Calculated properties

Al2 Cr1 Mn1 in #225, on the lattice of MnCrGa2 by r2SCAN+rVV10 → density of states N(E) averaged over approximately EF ± 0.2 eV 0.383 states/eV per atom, average Fermi velocity 4.560 10⁵ m/s, spin polarization around the Fermi energy -65.96 %, largest atomic spin magnetic moment 2.454 μB
Cr1 Mg1 O4 Zn1 in #95 by r2SCAN → largest atomic spin magnetic moment 2.120 μB